{"compound": "Cs2Ge2SiO7", "space_group": "Cc", "method": "r2SCAN+rVV10", "bulk modulus [GPa]": 56}
{"compound": "SiTe₇Y₆", "space_group": "P-1, #2", "method": "r2SCAN+rVV10", "bulk modulus [GPa]": 44}
{"compound": "LuO₂Y", "space_group": "R-3m, #166", "method": "r2SCAN meta-GGA", "bulk modulus [GPa]": 118}
{"compound": "RhCdIn", "space_group": "Fddd", "method": "r2SCAN meta-GGA", "bulk modulus [GPa]": 96}